Computed values

PBEsol predicts that HfTi4N5 in Immm has a density of states within about 0.2 eV of the Fermi level of 0.408 states/eV per atom.

PBEsol gives Be2Ta in #227 (pressure: 9 GPa) a density of states within about 0.2 eV of the Fermi level of 0.640 states/eV per atom.

PW91 gives TiVO4 in #65 (under uniaxial strain of +1% in the [001] direction, other dimensions fixed) a density of states within about 0.2 eV of the Fermi level of 0.507 states/eV per atom, a spin polarisation near the Fermi level of 97.88 % and a largest spin moment on one atom of 0.918 μB.

PBEsol predicts that SrCo2As2 in I4/mmm has a density of states within about 0.2 eV of the Fermi level of 0.717 states/eV per atom, a spin polarisation near the Fermi level of 29.12 % and a largest spin moment on one atom of 0.430 μB.